Simulation summary

Within PBE0-D4//rev-vdW-DF2, solid Sn(C5H8NS2)(tBu)2Cl (C5H8NS2 has SMILES S=C([S-])N1CCCC1) (disordered molecular crystal modeled as ordered, space group P21/c, 8 formula units in the primitive cell) (remark: the same calculation in rev-vdW-DF2 missed its lab check on differences between like compounds) is found to have a static sublimation energy without vibrational contributions of 119.0 kJ mol⁻¹, a sublimation enthalpy at 298 K from the static energy with a −2RT correction of 114.1 kJ mol⁻¹ and a ΔE_disp (D4 part of the static sublimation energy) of 123.6 kJ mol⁻¹.